1. Nb2CoIrPb2 (P-4m2, no. 115): RPA@r2SCAN mixing enthalpy with respect to F-43m NbIrPb and F-43m NbCoPb 14.55 meV per atom